First-principles data

r²SCAN run on amorphous In-Zn oxide (In:Zn = 1:1), Zn atom (bonded to 4 O; 3.58 Å from the defect) at an O vacancy (charge +2; the missing O was bonded to 2 In and 2 Zn; nearest metals In at 2.1 Å, In at 2.2 Å, Zn at 2.4 Å, Zn at 2.7 Å and Zn at 3.3 Å) (remark: not checked against measurements; a learned potential made the glass; without the cell's charged background, about 0.2 eV higher per unit of positive charge; with the core hole its sign may differ) finished: initial-state ΔBE(Zn 1s) vs. the Zn mean in the defect-free film = 0.09 eV, Zn 1s binding energy shift in the initial-state approximation, relative to the same atom without the defect = 0.11 eV
PBEsol on r²SCAN+rVV10 geometries run on free-standing (010) slab of polar orthorhombic (Pca21) HfO2 with 6 cation layers, polar axis c, 2×1 cell, bare, doped with 1 Al for Hf and 1 interstitial H per 53 Å² cell, dopants in the outermost cation layer at the face with the higher vacuum level before doping (remark: the same calculation in r2SCAN+rVV10 missed its lab check) finished: segregation energy relative to the film center (negative = favorable) = -1.256 eV per Al
r²SCAN molecular dynamics run on chlorinated m-HfO2(-111) with 2.3 on-top Cl and 6.9 bridge-site Cl per nm², recoil ejection of HfCl from the surface, single trajectory, E_recoil = 15.58 eV, HfCl with its bridging ligands kicked collectively along the outward normal, 6 Hf–O + 1 Hf–Cl + 1 Cl–Hf bonds to the surface, Hf depth 2.88 Å below the top atom, cell area 1.31 nm², 0 K (remark: may be off, as the trajectory didn't conserve energy well) finished: potential energy gain after 15.01 fs = 1.64 eV, potential energy gain after 30.64 fs = 3.51 eV, potential energy gain after 47.69 fs = 4.93 eV, potential energy gain after 65.69 fs = 6.32 eV, potential energy gain after 86.69 fs = 6.64 eV, potential energy gain after 107.69 fs = 7.32 eV
rev-vdW-DF2 run on the reaction Mo(PhEt)2* → Mo(PhEt)* + PhEt* on Mo(110) precovered with 1.1 PhEt per nm², 1.75 nm² cell, PhEt: ethylbenzene (remark: this method missed its lab check on clean surfaces' barriers; only an estimate, as no saddle converged) finished: activation energy from the adsorbed reactant = 1.08 eV